DFT results

Calculations on rock-salt silver(I) chloride(001) surface (film thickness 8.4 Å) with PBE yield a γ_surf of 0.13 J m-2. Calculations on W₂Ni₃Si Laves phase(101̄0) surface (film thickness 4.1 Å) with SevenNet-l3i5 (machine-learned potential) yield a γ_surf of 3.09 J m-2. With PBE, we obtain for MgZn₅O₆(101̄0) surface in No. 157 (film thickness 14.8 Å) a γ_surf of 0.90 J m-2. Calculations on pyrite-type palladium diselenide(100) surface (film thickness 12.4 Å) with PET-OMat-S (machine-learned potential) yield a γ_surf of 0.20 J m-2.